Calculated properties

1. a-SiO₂-coated a-InGaZnO₄ (model structure 2), O atom (bonded to 1 H at 0.97 Å, 2 In at 2.14 to 2.20 Å and 1 Zn at 2.21 Å; bonded to the added H; 0.6 Å into the amorphous InGaZnO4 from the interface) at a Ga vacancy with added H (charge -2; 1.1 Å into the amorphous InGaZnO4 from the interface) in a stack: r²SCAN ΔSCF on HSE06 geometries (remark: atoms' shifts narrowly missed their lab check; one small model of the interface; includes a wider rearrangement of the stack; atoms move off their sites) E_B − ⟨E_B⟩ for O 1s (average taken inside the amorphous InGaZnO₄ without the defect) 0.91 eV
2. clean Cu(111), O atom (bonded to C and Ge, and to Cu of the surface; O-C 1.43 Å, O-Ge 1.87 Å, O-surface Cu 2.04 Å) of intact adsorbed Ge(OMe)4, coverage 1.14 × 10¹⁴ cm⁻²: RPBE ΔSCF on r²SCAN+rVV10 geometries (remark: not checked against measurements; at best metastable, as a reacted form is lower) core-level O 1s binding-energy shift (relative to O bonded to C and Ge in gaseous Ge(OMe)4, after adding the adsorbate-free surface's work function) -2.00 eV
3. amorphous indium zinc oxide with an atomic In:Zn ratio of 1:2, O atom (neighbours In at 2.05 Å (which has 5 O), Zn at 2.07 Å (5 O), In at 2.07 Å (6 O), Zn at 2.31 Å (4 O); 2.65 Å from the defect) at interstitial H (charge -1; as H on metal; nearest metals Zn at 1.7 Å, Zn at 1.8 Å, In at 2.9 Å, Zn at 3.0 Å and Zn at 3.2 Å): r²SCAN ΔSCF (remark: not checked against measurements; a learned potential made the glass; usually not the lowest form at this charge; without the cell's charged background, about 0.2 eV higher per unit of positive charge) O 1s chemical shift in binding energy, referenced to the average of all O sites in the defect-free film -0.13 eV
4. bare In0.5Ga0.5As(110), O atom (bonded to H and O, and to Ga of the surface) of intact adsorbed H2O2, coverage 0.69 per nm²: PBEsol ΔSCF on r²SCAN+rVV10 geometries (remark: not checked against measurements; the alloy is an ordered stand-in; at best metastable, as a reacted form is lower; less sure, as electrons probably drifted into a level that the hole pulls down) O 1s CLS vs. gaseous H₂O₂ (O site bonded to H and O) -2.48 eV
5. α-quartz SiO2 in P3221, Mg on Si's site next to interstitial Na, charge -1, atom: O with 1 Si at 1.56 Å, 1 Mg at 1.93 Å and 1 Na at 2.14 Å, 1.9 Å from the defect: PBEsol ΔSCF on r²SCAN geometries (remark: such values missed their lab check) O 1s binding energy shift with respect to the pristine bulk -2.99 eV
6. amorphous In-Ga-Zn-O (In:Ga:Zn = 1:3:2), O atom (of a hydroxyl; neighbours Ga at 1.88 Å (which has 5 O), Zn at 2.10 Å (5 O); H at 0.971 Å; 0.97 Å from the defect) at an O vacancy holding two H (charge +2; as one H on metal and a hydroxyl; the missing O was bonded to 1 Ga and 3 Zn; nearest metals Zn at 1.8 Å, Zn at 1.9 Å, Ga at 2.2 Å, Zn at 2.9 Å and Ga at 3.3 Å): r²SCAN ΔSCF (remark: a learned potential made the glass; without the cell's charged background, about 0.2 eV higher per unit of positive charge) O 1s chemical shift in binding energy, referenced to the average of all O sites in the defect-free film 0.75 eV
7. amorphous Ga-Zn oxide (Ga:Zn = 1:2), O atom (neighbours Zn at 1.91 Å (which has 4 O), Zn at 1.93 Å (4 O), Zn at 2.02 Å (4 O), Zn at 2.03 Å (4 O)), defect-free, quenched sample 7: HSE06 ΔSCF on r²SCAN geometries (remark: not checked against measurements; a learned potential made the glass) O 1s chemical shift in binding energy, referenced to the average of all O sites in the defect-free film -0.47 eV
8. HfO₂ on InGaZn₄O₇ (both amorphous), O atom (bonded to 1 Ga at 1.96 Å and 3 Zn at 1.98 to 2.15 Å; 2.4 Å from the defect's centre; 4.3 Å into the amorphous InGaZn4O7 from the interface) at an O vacancy (charge 0; 2.0 Å into the amorphous InGaZn4O7 from the interface) in a stack: PBEsol ΔSCF on HSE06 geometries (remark: atoms' shifts narrowly missed their lab check; one small model of the interface; includes a wider rearrangement of the stack; atoms move off their sites) O 1s chemical shift relative to the same atom in the absence of the defect 0.21 eV, ΔE_B^initial(O 1s) vs. the same atom without the defect 0.40 eV, O 1s chemical shift due to final-state effects, relative to the same atom in the defect-free system -0.19 eV
9. InGaZnO₄ in the amorphous phase, O atom (neighbours Ga at 1.85 Å (which has 4 O), Ga at 1.98 Å (5 O), In at 2.25 Å (5 O); 2.39 Å from the defect) at an O vacancy (charge +2; the missing O was bonded to 2 Ga and 1 Zn; nearest metals Zn at 2.1 Å, Ga at 2.4 Å, Zn at 2.9 Å, Ga at 2.9 Å and In at 3.1 Å): HSE06 ΔSCF on r²SCAN geometries (remark: not checked against measurements; a learned potential made the glass; without the cell's charged background, about 0.2 eV higher per unit of positive charge) O 1s chemical shift in binding energy, referenced to the average of all O sites in the defect-free film 0.12 eV
10. amorphous gallium zinc oxide with an atomic Ga:Zn ratio of 5:1, O atom (of a hydroxyl; neighbours Ga at 1.87 Å (which has 4 O), Ga at 1.91 Å (4 O); H at 0.988 Å; 0.99 Å from the defect) at two interstitial H from a split H2 (charge 0; as one H on metal and a hydroxyl; the metals nearest to either H are Ga at 1.6 Å, Ga at 2.4 Å, Ga at 2.5 Å, Zn at 2.8 Å and Ga at 3.0 Å): LAK ΔSCF on r²SCAN geometries (remark: a learned potential made the glass) O 1s chemical shift in binding energy, referenced to the average of all O sites in the defect-free film 1.88 eV
11. 2H-molybdenum disulfide, Ta-on-Mo substitution complexed with an O-on-S substitution, 2H polytype, at the measured lattice, charge -1, atom: O with 1 Ta at 2.06 Å and 2 Mo at 2.08 Å, part of the defect: HSE06 ΔSCF on r²SCAN geometries (remark: such values missed their lab check) O 1s BE shift referenced to the oxygen-on-sulfur defect with charge 0 -0.53 eV
12. orthorhombic Hf₀.₅Zr₀.₅O₂ slab between the (111) surfaces of two TiN electrodes, with a further 5.6 O atoms per square nanometre, O atom (bonded to 3 Ti at 2.18 to 2.19 Å and 2 Zr at 2.27 to 2.36 Å; 2.9 Å from the defect's centre; 1.3 Å outside the electrode's outer plane that the polarization points away from) at H on O's site (1.2 Å outside the electrode's outer plane that the polarization points away from) in a stack: r²SCAN ΔSCF (remark: atoms' shifts narrowly missed their lab check; one small model of the interface; the oxide has a head-to-head domain wall) O 1s chemical shift relative to the same atom in the absence of the defect 0.07 eV
13. α-alumina, O vacancy complexed with a Hf-on-Al substitution, charge +1, atom: O with 3 Al at 1.86 to 1.99 Å and 1 Hf at 1.99 Å, 2.0 Å from the defect: r²SCAN ΔSCF (remark: such values missed their lab check) O 1s binding energy shift with respect to the pristine bulk 0.61 eV, initial-state contribution to the O 1s core-level shift relative to the perfect crystal 0.86 eV, screening contribution to the O 1s binding-energy shift with respect to the pristine crystal -0.25 eV
14. amorphous In-Ga oxide (In:Ga = 3:1), O atom (neighbours Ga at 1.88 Å (which has 4 O), In at 2.09 Å (5 O), In at 2.15 Å (5 O); 2.45 Å from the defect) at an O vacancy holding one H (charge +1; as H on metal; the missing O was bonded to 3 In and 1 Ga; nearest metals Ga at 1.8 Å, In at 2.2 Å, In at 2.3 Å, In at 2.8 Å and Ga at 3.4 Å): r²SCAN ΔSCF (remark: not checked against measurements; a learned potential made the glass; without the cell's charged background, about 0.2 eV higher per unit of positive charge) O 1s chemical shift in binding energy, referenced to the average of all O sites in the defect-free film 0.57 eV
15. amorphous In-Ga-Zn-O (In:Ga:Zn = 2:3:1), O atom (neighbours Ga at 1.99 Å (which has 5 O), Ga at 2.04 Å (5 O), In at 2.13 Å (4 O), In at 2.20 Å (6 O); 2.48 Å from the defect) at interstitial H (charge -1; as H on metal; nearest metals Ga at 1.7 Å, In at 1.9 Å, Ga at 2.8 Å, Ga at 3.0 Å and Ga at 3.0 Å): r²SCAN ΔSCF (remark: not checked against measurements; a learned potential made the glass; usually not the lowest form at this charge; without the cell's charged background, about 0.2 eV higher per unit of positive charge) O 1s chemical shift in binding energy, referenced to the average of all O sites in the defect-free film -0.26 eV
16. F-terminated amorphous HfO₂ (6.7 F nm⁻²), O atom (bonded to 2 H, and to Hf of the surface; donating an H bond to F) of intact adsorbed H2O, coverage 0.84 × 10¹⁴ cm⁻²: r²SCAN ΔSCF on r²SCAN+rVV10 geometries (remark: not checked against measurements; one small patch, and a learned potential made the glass; the surface is metastable, as it has a lower form; a bond of the surface opens) XPS chemical shift of O 1s vs. O bonded to 2 H in H₂O(g) 0.19 eV, initial-state contribution to the oxygen 1s chemical shift from oxygen with 2 bonded hydrogen neighbours in H₂O vapour 2.14 eV, final-state contribution to the O 1s core-level shift relative to O bonded to 2 H in gas-phase H₂O -1.95 eV
17. amorphous indium zinc oxide with an atomic In:Zn ratio of 1:3, O atom (of those within 4 Å) whose 1s level changes most at interstitial H (charge -1): HSE06 ΔSCF on r²SCAN geometries (remark: not checked against measurements; a learned potential made the glass; without the cell's charged background, about 0.2 eV higher per unit of positive charge; some sites may ionize in a larger cell; some sites aren't minima in HSE06; some sites include a lasting rearrangement of the glass; most sites probably have a lower form) ΔE_B(O 1s) relative to the O average in the defect-free film (mean of 28 sites) -0.40 eV, O 1s core-level binding energy shift relative to the O average in the defect-free film (minimum over 28 sites) -0.97 eV, ΔBE(O 1s) relative to the O mean in the defect-free film (max of 28 sites) 0.59 eV, O 1s XPS binding energy shift from the oxygen average of the defect-free film, mean of the 7 sites coordinated to 2 In and 2 Zn -0.43 eV, O 1s XPS binding energy shift from the oxygen average of the defect-free film, mean of the 13 sites coordinated to 1 In and 3 Zn -0.31 eV, average O 1s binding energy shift of the 5 O atoms coordinated by 4 Zn, with respect to the O average in the defect-free film -0.45 eV
18. amorphous In-Zn oxide (In:Zn = 1:5), O atom (neighbours Zn at 2.07 Å (which has 4 O), In at 2.11 Å (4 O), In at 2.12 Å (4 O), Zn at 2.23 Å (4 O); 2.32 Å from the defect) at an O vacancy (charge +2; the missing O was bonded to 3 In and 1 Zn; nearest metals In at 2.3 Å, In at 2.4 Å, In at 2.7 Å, Zn at 2.8 Å and Zn at 3.2 Å): LAK ΔSCF on r²SCAN geometries (remark: not checked against measurements; a learned potential made the glass; without the cell's charged background, about 0.2 eV higher per unit of positive charge) O 1s chemical shift in binding energy, referenced to the average of all O sites in the defect-free film 0.66 eV
19. amorphous In-Ga-Zn-O (In:Ga:Zn = 3:1:1), O atom (neighbours Ga at 1.83 Å (which has 4 O), In at 2.09 Å (6 O), In at 2.27 Å (6 O); 2.55 Å from the defect) at an O vacancy with one H 2.1 Å away (charge -1; as H on metal; the missing O was bonded to 1 In and 3 Zn; the metals nearest to the vacant site are Zn at 1.6 Å, Zn at 1.9 Å, In at 2.0 Å, Zn at 2.7 Å and Zn at 3.3 Å): r²SCAN ΔSCF (remark: not checked against measurements; a learned potential made the glass; it may ionize in a larger cell; metals trap two of the electrons, and in HSE06 such forms are almost never as stable as charge +1; without the cell's charged background, about 0.2 eV higher per unit of positive charge) O 1s chemical shift in binding energy, referenced to the average of all O sites in the defect-free film -0.30 eV
20. SiO₂/4H-SiC(11̄00) stack, O atom (bonded to 2 Si at 1.63 to 1.64 Å with an angle of 157°; 2.2 Å from the defect's centre; 3.5 Å into the amorphous SiO2 from the interface) at an O vacancy (charge 0; 2.6 Å into the amorphous SiO2 from the interface) in a stack: r²SCAN ΔSCF on HSE06 geometries (remark: atoms' shifts narrowly missed their lab check; one small model of the interface) E_B − ⟨E_B⟩ for O 1s (average taken inside the amorphous SiO₂ without the defect) -0.26 eV
21. amorphous Al₂O₃ layer on beta-Ga₂O₃(2̄01), O atom (bonded to 2 Al at 1.76 to 1.86 Å and 1 Ga at 2.12 Å; 2.5 Å from the defect's centre; 1.2 Å into the amorphous Al2O3 from the interface) at interstitial H (charge -1; 1.1 Å into the amorphous Al2O3 from the interface) in a stack: r²SCAN ΔSCF on HSE06 geometries (remark: atoms' shifts narrowly missed their lab check; one small model of the interface; the glass has partly ordered) O 1s chemical shift relative to the same atom in the absence of the defect -0.93 eV
22. zircon-type hafnium silicate, H interstitial defect complexed with a Hf vacancy, charge -1, atom: O with 1 H at 0.98 Å, 1 Si at 1.64 Å and 1 Hf at 2.28 Å, 1.0 Å from the defect: HSE06 ΔSCF on r²SCAN geometries (remark: such values missed their lab check) O 1s binding energy shift with respect to the pristine bulk 1.27 eV
23. amorphous indium zinc oxide with an atomic In:Zn ratio of 2:1, O atom (neighbours In at 2.13 Å (which has 6 O), In at 2.13 Å (4 O), In at 2.17 Å (5 O), In at 2.39 Å (6 O); 2.36 Å from the defect) at an O vacancy (charge 0; the missing O was bonded to 3 In; nearest metals In at 1.6 Å, In at 2.0 Å, In at 2.1 Å, Zn at 3.6 Å and Zn at 3.6 Å): HSE06 ΔSCF on r²SCAN geometries (remark: not checked against measurements; a learned potential made the glass) O 1s chemical shift in binding energy, referenced to the average of all O sites in the defect-free film 0.05 eV
24. W(110)–amorphous Al₂O₃–W(110) junction with O added at an areal density of 6.2 nm⁻², O atom (bonded to 3 Al at 1.70 to 1.86 Å; 2.7 Å from the defect's centre; 3.3 Å into the amorphous Al2O3 from the electrode's outer plane) at interstitial O (1.4 Å outside the electrode's outer plane) in a stack: r²SCAN ΔSCF (remark: atoms' shifts narrowly missed their lab check; one small model of the interface; the stack has a lower, rebuilt form; the shift's zero is unsure by a few tenths of an eV) ΔE_B(O 1s) relative to the mean E_B 3 to 5.5 Å from the metal in amorphous Al₂O₃ without the defect -0.36 eV